DFT results

formula	case	theory	peak restoring force on the GeH group [eV/Å]	outward normal displacement Δz of GeH at the force maximum [Å]	polar ejection angle θ of GeH at the moment of escape [deg]	E_∥ of GeH as it clears the surface [eV]	rotational and vibrational kinetic energy of GeH on leaving the surface [eV]	slab kinetic energy as GeH clears the surface [eV]
Si0.5Ge0.5(100)-(2×1):H surface with one H bonded to each dimer atom	recoil ejection of GeH from the surface, one run with GeH recoiling as a unit at an initial 9.832 eV along the outward normal, bound to the surface by 3 Ge–Si bonds, its Ge starting 1.49 Å below the uppermost atom, 1.22 nm² supercell at 0 K	r2SCAN molecular dynamics	4.39	1.20	54	0.81	0.47	0.93